Fe2CoNi (Pmmm) by PBEsol → net magnetization 1.78 Bohr magnetons per atom
monoclinic In₂Ag₂SSe₃ (C2), uniaxial strain ∥ [100]: -2.25% by PBE → mean atomic volume 28.5 A^3/atom
wurtzite SiGe by r2SCAN → speed of sound (longitudinal, polycrystalline) 6.611 km s⁻¹, polycrystalline shear wave velocity 4.030 km s⁻¹, Debye temperature derived from elastic moduli 477.4 K
GaAl2N2Sb (P21) by PET-OMat-S (machine-learned potential) → heat of formation -0.48 eV per atom
InSe, 2D sheet by PBEsol → ionization potential (IP) 5.44 eV
hexagonal Ni₆Si₂Ge (P6̄), under an applied pressure of 5 GPa by r2SCAN → mean atomic volume 10.8 A^3/atom
tetragonal NbKO₃ by HSE06 → computed E_g^dir 3.699 eV
Cs2KNi2F9 (P63/mmc) by PBE+U → highest spin moment of any atom 2.290 μ_B